Crystal & Symmetry & System & Theory & Remark & Result & expt. \\
\hline
Ba$_4$SrPbN$_2$Bi$_2$ & #65 & - & DFT-r2SCAN & - & elastic Debye temperature θ$_D$ 204.8 K & - \\
IF$_5$ & #36 & - & HSE06+D3 & doubtful: two programs disagree under rev-vdW-DF2 & unit-cell parameter a 6.654 angstrom; unit-cell parameter b 7.170 angstrom & - \\
Sn$_4$CdS$_4$Te & #87 & - & SG4 & - & formation enthalpy -0.4 eV/atom & - \\
VW$_3$Se$_7$Te & #156 & - & SevenNet-0 (machine-learned potential) & doubtful: it includes the strain energy of another functional's geometry & formation enthalpy -0.6 eV/atom & - \\
Co$_2$AlSi (cobalt aluminum silicide) & #225 & moments aligned ferromagnetically & DFT-PBEsol & - & mean density of states in a window of roughly ±0.4 eV centred on E$_F$ 0.501 states/eV per atom; spin polarisation in the vicinity of the Fermi level 11.69 %; maximum local spin moment 0.590 μ_B & - \\
fluorite-type PbO$_2$ & - & - & MACE-MPA-0 (machine-learned potential) & doubtful: it includes the strain energy of another functional's geometry & formation enthalpy -0.9 eV/atom & PbO2 (rutile, P42/mnm): formation enthalpy = -277 kJ/mol (298 K) \\
Li$_2$BaNb$_2$O$_7$ (lithium barium niobium oxide) & #139 & lattice fixed to that of Li$_2$SrNb$_2$O$_7$ & DFT-PBEsol & - & hole effective mass (harmonic mean over directions) 1.446 mₑ & - \\
ordered Mg$_{0.5}$Cd$_{0.5}$S & #123 & lattice fixed to that of MgCdSe$_2$ & DFT-HSE06 & - & compression modulus 42 GPa & - \\
Ti-Mn-Pt compound Ti$_3$MnPt$_{12}$ & #229 & lattice fixed to that of MnCr$_3$Pt$_{12}$ & MACE-MPA-0 (machine-learned potential) & - & compression modulus 266 GPa & - \\
Sr-Pd-Cu-Zn compound SrPdCuZn & #160 & - & DFT-PBEsol & - & elastic stiffness constant C$_{13}$ 23.44 GPa; elastic stiffness constant C$_{33}$ 82.44 GPa; elastic stiffness constant C$_{44}$ 15.05 GPa; ν$_{VRH}$ 0.304; speed of sound (longitudinal, polycrystalline) 3.778 km/s; aggregate shear-wave velocity V$_S$ 2.006 km/s & - \\
Ru-Co-Ni-Al compound RuCo$_2$NiAl$_4$ & #123 & (100)-plane biaxial strain: -2.4% & DFT-HSE06 & - & calculated electronic band gap 0.0 eV & - \\
Ba$_3$Ti$_2$O$_7$ (barium titanium oxide) & #44 & - & MACE-MPA-0 (machine-learned potential) & - & V/N 15 Å³/atom & - \\
Lu-Ir-Al compound LuIrAl & #189 & - & PBEsol+SOC & - & mean density of states in a window of roughly ±0.2 eV centred on E$_F$ 0.622 states/eV per atom & - \\
Nb-Fe compound NbFe$_2$ & #227 & moments aligned ferromagnetically & DFT-PBEsol & - & V/N 12 Å³/atom & - \\
Rh-Pt compound Rh$_5$Pt$_3$ & #119 & - & MACE-MPA-0 (machine-learned potential) & - & polycrystalline shear modulus in the Voigt-Reuss-Hill approximation 114.4 GPa; modulus of elasticity (Hill average) 299.9 GPa; elastic stiffness constant C$_{11}$ 373.0 GPa; elastic stiffness constant C$_{12}$ 210.7 GPa; elastic stiffness constant C$_{13}$ 209.1 GPa; elastic stiffness constant C$_{33}$ 370.3 GPa & - \\
GaAl4P2As3 & I-4m2 & - & SG4 & - & V/N 22 Å³/atom & - \\
Ca-V-In compound CaV$_2$In$_4$ & #139 & - & PET-OMat-S (machine-learned potential) & not the ground state & lowest optical-branch frequency at the BZ center (negative for an imaginary mode) 57.34 cm⁻¹ & - \\
Hf$_3$Ti$_3$CoSeS & #174 & (0001)-plane biaxial strain: -1.6% & DFT-PBEsol & - & mean density of states in a window of roughly ±0.2 eV centred on E$_F$ 0.686 states/eV per atom; mean biaxial stress (tension positive) -4.031 GPa & - \\
B$_6$As$_5$Sb & #8 & ε$_{biax}$ = +2% in the (001) plane, all other strains zero & DFT-r2SCAN & - & calculated electronic band gap 1.0 eV & - \\
Ba$_6$SnO$_8$ (barium tin oxide) & #225 & - & SevenNet-0 (machine-learned potential) & without LO-TO splitting & highest optical phonon frequency at Γ 441 cm⁻¹ & - \\
Au-Ag-Ga compound AuAgGa$_2$ & #63 & - & DFT-r2SCAN & - & formation enthalpy -0.1 eV/atom & - \\
La-Ce-In compound LaCe$_2$In$_2$ & #44 & +1.6% [100] uniaxial strain & MS-PBEl & - & net magnetization 0.4 μB per atom & - \\
CaRuC (calcium ruthenium carbide) & #129 & - & MS-B86bl & - & mean density of states in a window of roughly ±0.2 eV centred on E$_F$ 0.427 states/eV per atom & - \\
Al$_2$Ti$_2$O$_7$ (aluminum titanium oxide) & #12 & - & SevenNet-l3i5 (machine-learned potential) & - & formation enthalpy -2.9 eV/atom & - \\